{"formula": "Zr₆FeCo₅", "sg": "Cmmm", "xc": "DFT (r2SCAN)", "site moments (Fe) [μB]": 1.53}